## low-density a-InGaZnO4 model with ρ = 4.75 g·cm⁻³, O atom (bonded to 2 Ga and 1 Zn; 3.22 Å from the defect) at interstitial H (charge +1; as a hydroxyl; nearest metals In at 2.6 Å, In at 2.6 Å, Zn at 3.7 Å, Zn at 3.7 Å and Zn at 3.8 Å)
r²SCAN results
remark: such values missed their lab check; a learned potential made the glass
nuclear quadrupole coupling constant C_Q of ¹⁷O: -4.77 MHz
asymmetry parameter η of the electric field gradient tensor: 0.68